DFT results

Task: estimate the r²SCAN+D3(BJ) result for TaTe4Cl (space group No. 15).
Answer: formation energy from the elements -0.46 eV atom⁻¹